First-principles data

According to DFT (r2SCAN), Ni$_{12}$AlAs$_{3}$ (P4/mmm, tetragonal) has a density of states at the Fermi energy of 0.61 per eV per atom.